First-principles data

With r2SCAN+rVV10, we obtain for GeRu₂Ti [Fm3̄m] a density of 9.81 g/cm³, an energy above competing phases of -217 meV/atom and a cohesive energy of 6.37 eV/atom.
Calculations on O₄PtV [Pmc2₁] with r2SCAN+U yield a density of 7.58 g/cm³ and an energy above competing phases of 93 meV/atom.
With DFT (r2SCAN), we obtain for Nb₂Ti₂W₂Zn [I4/mmm] a density of 10.36 g/cm³, an energy above competing phases of 16 meV/atom, a cohesive energy of 5.76 eV/atom and a states at Fermi level of 0.90 per eV per atom.
With DFT (r2SCAN), we obtain for Li2EuHfF8 [I-4] a density of 5.67 g/cm³, an energy above competing phases of -1 meV/atom and a cohesive energy of 5.37 eV/atom.